Calculated properties

When amorphous SiN0.389 (density 2.583 g/cm³) is calculated with r2SCAN with HSE06's shift (remark: a learned potential made the glass; this method failed a lab check: refractive index), the index of refraction at 633 nm is 3.314. When amorphous zinc aluminum tin gallium oxide (Zn0.55Al0.23Sn0.15Ga0.07O1.3) is calculated with r2SCAN with HSE06's shift (remark: a learned potential made the glass), the index of refraction at 633 nm is 1.928. When amorphous indium tin silicon oxide (In0.35Sn0.35Si0.3O1.825) is calculated with r2SCAN with HSE06's shift (remark: a learned potential made the glass), the index of refraction at 633 nm is 1.903. We ran r2SCAN with HSE06's shift on amorphous IGZO (Zn:Ga:In = 62:22:16) (remark: a learned potential made the glass) and found that its index of refraction at 633 nm is 2.045.